Within rev-vdW-DF2, a 2D slab of Ca2SCl2 (space group #166) (3-layer slab) is found to have a theoretical smallest direct gap of 4.149 eV.

The (11-20) facet of KLi2AsBr6 (space group #148) (film thickness 10.0 Å) was studied in hybrid DFT (HSE06), where its theoretical smallest direct gap equals 3.431 eV.

Within hybrid DFT (HSE06), NaInSi2O6 (space group C2/c) is found to have a theoretical smallest direct gap of 5.700 eV.

CdHgS2 (space group #115) was studied in hybrid DFT (HSE06), where its theoretical smallest direct gap equals 1.143 eV.

Within hybrid DFT (HSE06), the (11-20) facet of RbGaPH (space group #156) (film thickness 7.9 Å) is found to have a theoretical smallest direct gap of 2.373 eV.

A 2D slab of AuI (space group #12) (4-layer slab) was studied in sX-LDA, where its theoretical smallest direct gap equals 2.282 eV.

Within hybrid DFT (HSE06), the (11-20) facet of Ga4BAs3Sb2 (space group #160) (film thickness 4.0 Å) is found to have a theoretical smallest direct gap of 2.150 eV.

A 2D slab of Y2CI2 (space group #164) (2-layer slab) was studied in HSE12s+SOC, where its theoretical smallest direct gap equals 1.559 eV and its hole mass (harmonic mean over directions) equals 0.286 m_e.